At the ωB97M-V//r2SCAN+rVV10 level, Ta(NtBu)(NEt2)3 adsorbed on β-Si3N4(0001) with 6.0 F and 6.0 NH per nm² (coverage 0.67 per nm², intact) (remark: not checked against measurements) shows an adsorption energy (negative if bound) of -1.02 eV.
According to DFT (r2SCAN), an O atom (bonded to 2 In and 2 Ga; 3.09 Å from the defect) at an O vacancy holding two H (charge +2; as one H on metal and a hydroxyl; the missing O was bonded to 2 In and 1 Ga; nearest metals Ga at 1.8 Å, In at 2.4 Å, Zn at 2.9 Å, In at 3.0 Å and In at 3.7 Å) in amorphous phase of InGaZnO4 (270 K/ps quench) (remark: not checked against measurements; a learned potential made the glass; without the cell's charged background, about 0.2 eV higher per unit of positive charge; with the core hole its sign may differ) has an initial-state O 1s binding-energy shift (relative to its element's mean in the defect-free film) of 0.53 eV and an initial-state O 1s binding-energy shift (relative to the same atom without the defect) of 0.08 eV.
At the r2SCAN-D4//ωB97X-D3(BJ) level, dissociative electron attachment to gas-phase SiH2=NH forming SiH2N⁻ + H (parent molecule: silanimine) (remark: not checked against measurements) shows a thermochemical threshold energy at 0 K of 2.82 eV.
According to ωB97M-V/SMD//B3LYP-D4, NH3-promoted aqueous hydrolysis of the Si–H bond in a SiH(SiH3)2-H cluster representing silicon (3 further explicit waters, etchant at 1 mol/L, associative path) (remark: this method missed its lab check) has a gas-phase electronic part of the Gibbs energy barrier at 25 °C of 84.2 kJ/mol, a continuum solvation part of the Gibbs energy barrier at 25 °C of -36.2 kJ/mol, a zero-point part of the Gibbs energy barrier at 25 °C of -4.0 kJ/mol, a thermal enthalpy part of the Gibbs energy barrier at 25 °C of -0.2 kJ/mol and an entropic (-TΔS) part of the Gibbs energy barrier at 25 °C of 50.6 kJ/mol.
At the LAK + Boltzmann transport with a constant mean free path level, cubic Na2CdPb (F-43m) (r2SCAN structure) (remark: the same calculation in r2SCAN missed its lab check) shows an ordinary weak-field Hall coefficient at 295 K (negative if electron-like) of -26.5 ×10⁻¹⁰ m³/C.
According to PBE0-D3(BJ)/SMD//B3LYP-D4, Ga-As bond breaking by HF2⁻(aq) in GaAs modeled as a Ga(OH)2(H2O)-AsH2 cluster (3 further explicit waters, etchant at 1 mol/L, a path on which the metal first binds the new group) (remark: this method missed its lab check; the metal has fewer neighbors than in many solids, so may react far more easily than its film; the metal may hold too few waters; ωB97M-V's barriers on metals are below measured ones) has a Gibbs energy barrier at 25 °C (largest rise from the reactants or any minimum reached first, even off the path) of 78.2 kJ/mol and a log10 of the Eyring rate per bond in s⁻¹ (25 °C, 1 mol/L of etchant) of -0.9.
At the PBEsol ΔSCF on r2SCAN geometries level, Ag on Hf's site in monoclinic HfO2 (P21/c) (charge -3, atom: O with 2 Hf at 1.94 to 2.02 Å and 1 Ag at 2.25 Å, 2.3 Å from the defect) (remark: such values missed their lab check) shows a core-level O 1s binding-energy shift (relative to the same site in the perfect crystal) of -1.28 eV and a core-level O 1s binding-energy shift (relative to the mean over O's sites in the perfect crystal) of -1.52 eV.
According to B2GP-PLYP-D3(BJ)//ωB97X-D3(BJ), the gas-phase dissociation Ni(C2Me2)(CO)3 → Ni(C2Me2)(CO)2 + CO (C2Me2: 2-butyne) (remark: not checked against measurements) has a bond dissociation energy at 0 K of 1.07 eV.
At the PBEsol on r2SCAN+rVV10 geometries level, TiO2 (anatase, 8 f.u.) with Ti partially replaced by 1 Ga and 1 V (lowest arrangement found, stress-free, space group P-42m, the ideal anatase cell's axes a ≤ b) (remark: not checked against measurements) shows a mean Born effective charge of Ti along a of 6.51 e, a mean Born effective charge of Ti along b of 6.51 e, a mean Born effective charge of Ti along c of 5.82 e, a mean Born effective charge of Ga along a of 4.61 e, a mean Born effective charge of Ga along b of 4.61 e and a mean Born effective charge of Ga along c of 3.40 e.
According to scalar-relativistic PBE0, an isolated pair of neutral Mn and Lu atoms (lowest electronic state found, relative to the separate atoms) (remark: not checked against measurements) has an interaction energy (2.2 Å apart) of -0.029 eV.
According to harmonic transition-state theory on rev-vdW-DF2, splitting of CH3C(CH)CH2* into CH3CCH2* + CH* on the mixed nitrogen/titanium-terminated TiN(100) surface (remark: this method missed its lab check on barriers) has a log10 of the forward rate constant in s⁻¹ (200 °C) of -4.7, a log10 of the forward rate constant in s⁻¹ (300 °C) of -1.7, a log10 of the forward rate constant in s⁻¹ (400 °C) of 0.4 and a log10 of the backward rate constant in s⁻¹ (300 °C, per site at unit coverages) of 7.4.
At the hybrid DFT (HSE06) level, F adatom on free-standing monolayer SnO (remark: one charge is never the lowest in HSE06 (negative U); such values missed their lab check) shows a transition level above valence band (+1/0) of 1.98 eV, a transition level below conduction band (+1/0) of 2.02 eV, a transition level relative to the vacuum level (+1/0) of -4.12 eV, a transition level above valence band (0/-1) of 1.14 eV, a transition level below conduction band (0/-1) of 2.85 eV and a transition level relative to the vacuum level (0/-1) of -4.96 eV.
According to DD-RSH-CAM, a substitutional cobalt impurity at the cadmium site (CoCd) in zinc-blende CdS (F-43m) has a distance from the Co atom to its nearest neighbour, S (charge 0) of 2.42 Å and a displacement of the Co atom from the lattice site (charge 0) of 0.02 Å.
According to r2SCAN+rVV10, the reaction OH* + EtOH → OEt* + H2O (EtOH = ethanol) on amorphous SiO2 with 4.1 OH per nm² (1.45 nm² cell) (remark: one patch of a glass that a learned potential made; the slab has a lower form) has a length of the new Si-O bond in the product of 1.62 Å and a length of the new H-O bond in the product of 0.98 Å.
At the optB88-vdW//rev-vdW-DF2 level, the dissociation of adsorbed C2H2 into adsorbed CHC and H on Ir(211) (remark: the same calculation in rev-vdW-DF2 missed its lab check) shows an activation barrier from the adsorbed reactant of 0.58 eV and an energy of the transition state relative to the gas-phase reactant of -2.64 eV.
At the rev-vdW-DF2 level, the decomposition of an adsorbed EtCp ligand to adsorbed cyclo[C(CHCH3)CHCHCHCH] and adsorbed H on Rh(211) (remark: not checked against measurements) shows a reaction energy (each species adsorbed separately) of -0.36 eV.
At the DFT-PBEsol level, NiAl(110) / TaN(0001) (WC type, Ta-terminated) coincidence interface containing interstitial N (one solute atom per 1.51 nm², matched at 13:20 surface cells, rotated by 16.1°, TaN strained by 1.5% and -0.6%) (remark: the same calculation in r2SCAN missed its lab check; an idealized interface, with no sites tried inside the TaN; the conductor would break within itself first) shows a Rice-Wang change in the work of separation per solute atom (negative if embrittling) (solute on the TaN fracture surface) of -1.29 eV.
At the optB88-vdW//rev-vdW-DF2 level, CH3NH(ads) → CH2NH(ads) + H(ads) on Ni-terminated δ-Ni2Si(100) (axes b < a < c) (remark: the same calculation in rev-vdW-DF2 missed its lab check) shows an activation barrier from the adsorbed reactant of 1.04 eV.
At the PBEsol on r2SCAN geometries level, the superlattice intrinsic stacking fault on (111) in TiAl (P4/mmm) (with a shift of 1/6[11-2], under 3% tensile strain along the plane's normal, counting the work against that constant stress) (remark: the same calculation in r2SCAN missed its lab check) shows a fault energy of 175 mJ/m².
According to BEEF-vdW on rescaled rev-vdW-DF2 geometries, one Br atom replacing one Si atom 1.4 Å under the Si-terminated (111) face of NiSi2 (Br relaxes off the site) (remark: the same calculation in rev-vdW-DF2 missed its lab check on pure metals; metastable, as the impurity lies over 1 eV lower away from the site) has a substitution energy (Br taken from gaseous HBr minus ½ H2, Si returned to solid Si) of 3.17 eV and a segregation energy (from the like site 4.6 Å deep, negative if this site is favored) of -0.24 eV.
According to r2SCAN+rVV10, a N-site vacancy defect within a 180° ferroelectric domain wall lying in the (21-30) plane of wurtzite AlN (an IDB* with a kink every 2½ cells, whose step moves those kinks, charge +3, one defect per 82 Å² of wall) (remark: not checked against measurements; one structure has almost no gap; uncorrected for its images' field, which can attract the wall) has a binding energy to the wall (positive if they attract) of 0.524 eV and a size of its energy difference between the two domains of 0.000 eV.
At the transition-state theory with Eckart tunneling on r2SCAN-D4//ωB97X-D3(BJ) level, the gas-phase ligand exchange Ru(CH3)Cp(CO)2 + SiH2Cl2 → RuCpCl(CO)2 + SiH2ClCH3 (remark: not checked against measurements; part of the path wasn't followed, so the barrier may be higher) shows a log10 of the rate constant in cm³ molecule⁻¹ s⁻¹ (100 °C, high-pressure limit) of -34.6, a log10 of the rate constant in cm³ molecule⁻¹ s⁻¹ (200 °C, high-pressure limit) of -30.4, a log10 of the rate constant in cm³ molecule⁻¹ s⁻¹ (300 °C, high-pressure limit) of -27.7 and a log10 of the rate constant in cm³ molecule⁻¹ s⁻¹ (400 °C, high-pressure limit) of -25.8.
According to binary-encounter-Bethe (BEB) theory on Hartree-Fock orbitals with an ωB97M-V threshold, gaseous mmp (name: 1-methoxy-2-methyl-2-propoxyl radical) (remark: not checked against measurements) has a total electron-impact ionization cross section at 70 eV of 15.1 Å², a total electron-impact ionization cross section at 100 eV of 15.1 Å², a total electron-impact ionization cross section at 200 eV of 12.4 Å², a total electron-impact ionization cross section at 500 eV of 7.50 Å² and a total electron-impact ionization cross section at 1000 eV of 4.59 Å².
At the PBE0-D3(BJ)//ωB97X-D3(BJ) level, the gas-phase dissociative ionization e⁻ + In(EtCp)Me → InMe + EtCp⁺ + 2 e⁻ (remark: not checked against measurements; a ground state's spin is unsure) shows a thermochemical threshold energy at 0 K of 8.95 eV.